| crystal | space group | theory | result |
|---|---|---|---|
| Rb2Gd2Ti3O10 | I4/mmm | DFT-PBE | mean atomic volume 13.7 Å3/atom |
| Cr3OsO6(OH)2 | C2/m | DFT (r2SCAN) | ρ 6.35 g/cm^3; E_compound − E_competing phases 9 meV per atom; E_coh per atom 5.10 eV atom⁻¹ |
| Cs2PtSb2 | Cmmm | DFT (r2SCAN) | mean atomic volume 39.3 Å3/atom |
| Cs2RuCl6 | I4/mmm | r2SCAN+rVV10 | ρ 3.71 g/cm^3; E_compound − E_competing phases -98 meV per atom; E_coh per atom 3.41 eV atom⁻¹ |
| LiMn2Al | Fm-3m | DFT (r2SCAN) | theoretical band gap E_g 0.00 eV |
| Ba2FeP2F | P-4m2 | DFT (r2SCAN) | ΔH_f -1.54 eV atom⁻¹ |
| MoBrF2 | C2/m | r2SCAN+rVV10 | ΔH_f -1.93 eV atom⁻¹ |
| TiIrSn | F-43m | DFT (r2SCAN) | maximum on-site magnetic moment 0.60 μ_B; saturation magnetic polarisation J_s 0.19 T; magnitude of the spin polarisation P at the Fermi energy 71 % |
| LiCa2Ge2 | P4/mbm | DFT (r2SCAN) | mean atomic volume 24.2 Å3/atom |
| Na2P3 | C2/m | r2SCAN+rVV10 | theoretical lowest direct bandgap 0.86 eV |
| Tb3TiBi5 | P63/mcm | r2SCAN+rVV10 | shear modulus μ 32 GPa; elastic modulus 83 GPa |
| CrOF | Pmmn | r2SCAN+rVV10 | ρ 4.51 g/cm^3; E_compound − E_competing phases 49 meV per atom; E_coh per atom 5.22 eV atom⁻¹ |